Formula	System	Functional	Remark	d_min(Si–Ni), adsorbate Si to surface Ni [Å]	d_min(H–Ni), adsorbate H to surface Ni [Å]	d(C–H) in the adsorbate [Å]	d(C–Si) in the adsorbate [Å]	Longest Si–H bond in the adsorbed species [Å]
SiH3CH3 adsorbed on Ni-terminated δ-Ni2Si(100) (axes b < a < c) precovered with 22.9 Ni per nm²	A = 1.05 nm²	rev-vdW-DF2	an adsorbed state may be short-lived; it may split as it lands	2.32	1.50	1.10	1.89	1.86